Computed values

BaSrS2 (R-3m) by r2SCANh => formation energy -2.47 eV/atom
iron(II) tantalate (FeTa$_{2}$O$_{6}$) (Fddd) by PBE => formation energy -2.40 eV/atom
BeCm$_{2}$TiO$_{6}$ (R$\bar{3}$) by r2SCAN => formation energy -3.27 eV/atom
ferric chloride (FeCl$_{3}$) (P$\bar{6}$2c) by r2SCAN+rVV10 => formation energy -1.11 eV/atom; vs experiment: FeCl3 (R-3): formation enthalpy = -1.03 eV/atom (298 K)
Pb3Ta4O13 (R3m) by PBE => formation energy -2.41 eV/atom
cotunnite-type lead bromide (Pnma) by HSEsol => formation energy -0.98 eV/atom; vs experiment: formation enthalpy = -278.7 kJ/mol (orthorhombic, 298 K)
NaLi2BN2 (I4/mmm) by r2SCAN+rVV10 => formation energy -0.89 eV/atom
CoVO$_{4}$ (Imma), no spin by r2SCAN+U => formation energy -1.75 eV/atom
Li$_{4}$WO$_{5}$ (I4/m) by r2SCAN => formation energy -2.35 eV/atom
LiSr2TiN3 (P4/nmm) by r2SCAN => formation energy -1.11 eV/atom
Hf$_{5}$Ru$_{11}$B$_{4}$ (P4/m) by r2SCAN => formation energy -0.63 eV/atom
germanium dioxide (GeO$_{2}$) (P$\bar{6}$m2) by HSE06 => formation energy -1.21 eV/atom; vs experiment: GeO2 (quartz type, P3121): formation enthalpy = -131.7 kcal/mol
Mn$_{2}$OCl$_{2}$ (I$\bar{4}$m2) by r2SCAN+U+rVV10 => formation energy -1.67 eV/atom
Sr2CO4 (P-3m1) by r2SCAN => formation energy -2.43 eV/atom
Bi$_{2}$HfO$_{4}$Se (P4/nbm) by r2SCAN+rVV10 => formation energy -2.08 eV/atom
FeCrS3 (C2/m) by r2SCAN => formation energy -0.73 eV/atom
iron(III) fluoride (FeF$_{3}$) (P4$_{3}$32) by r2SCAN+U => formation energy -2.55 eV/atom; vs experiment: FeF3 (R-3c): formation enthalpy = -1042.3 kJ/mol (298 K)
Y$_{13}$Rh$_{4}$Sb$_{9}$Te$_{4}$ (R3) by r2SCAN => formation energy -1.34 eV/atom
Te$_{2}$Se (P1) by r2SCAN+rVV10 => formation energy 0.00 eV/atom
Cs$_{2}$KAs (P4/mmm) by PBE => formation energy -0.18 eV/atom
TlAgF$_{2}$ (C2/c) by r2SCAN+rVV10 => formation energy -1.53 eV/atom
LiSrAlP$_{2}$ (P2$_{1}$/c) by PBE => formation energy -0.96 eV/atom
SrMg4Se5 (R-3m) by r2SCAN => formation energy -1.60 eV/atom
BaAl2Se4 (I422) by r2SCAN+rVV10 => formation energy -1.51 eV/atom
NbP2 (C2/m) by r2SCAN => formation energy -0.77 eV/atom
MnIr2Se4 (Fd-3m) by r2SCAN+rVV10 => formation energy -0.49 eV/atom
CuZn$_{2}$GaS$_{4}$ (Pmn2$_{1}$) by r2SCAN => formation energy -0.84 eV/atom
TlLuO$_{2}$ (P6$_{3}$/mmc) by PBE => formation energy -2.32 eV/atom
CsPtAg (P4/mmm) by r2SCAN => formation energy 0.56 eV/atom
Be(NH$_{2}$)Br (P222$_{1}$) by r2SCAN+rVV10 => formation energy -0.89 eV/atom
Ca$_{2}$Ge$_{2}$Bi (Immm), no spin by r2SCAN => formation energy -0.57 eV/atom
SrPt$_{3}$Au$_{2}$ (P6/mmm) by r2SCAN => formation energy -0.56 eV/atom